[hybrid DFT (HSE06)] an O vacancy with 2 N in place of 2 O beside it near the interface of amorphous HfO2 on amorphous Al2O3, 0.1 Å into the amorphous Al2O3 from interface 1 (remark: one site in one model; this method missed its lab check): isotropic Hf-177 hyperfine coupling of the atom with the most spin (charge state -1) = 295.5 MHz
[hybrid DFT (HSE06)] Hf on Si's site near the interface of monoclinic HfO2(001) on amorphous SiO2, distance to interface 2 = 0.9 Å, in a-SiO2, O coordination number 4 (remark: one site in one model; this method missed its lab check): isotropic Hf-177 hyperfine coupling of the atom with the most spin (charge state -1) = 359.6 MHz